First-principles data

monoclinic AgAuBa [No. 12], -1.5% uniaxial strain along [100]
functional: MACE-MPA-0 (machine-learned potential)
strain-induced change in total energy: 0.869 meV atom⁻¹
axial stress under uniaxial loading (tensile positive): -0.612 GPa

VGe2 [I4/mmm]
functional: HISS
theoretical band gap: 0.00 eV

monoclinic BiHg3I3 [No. 6], -3% uniaxial strain along [010]
functional: r²SCAN
lattice parameter a: 7.637 angstrom
b-axis length: 4.982 angstrom
lattice constant c: 7.678 angstrom
ρ: 6.957 g/cm³
mean nearest-neighbour (NN) spacing: 2.849 angstrom
minimum distance from Hg to its nearest neighbors: 2.764 angstrom

orthorhombic Ba3Pd2Zn2 [No. 71]
functional: PET-OMat-S (machine-learned potential)
remark: without LO-TO splitting
highest optical phonon frequency at Γ: 146 cm-1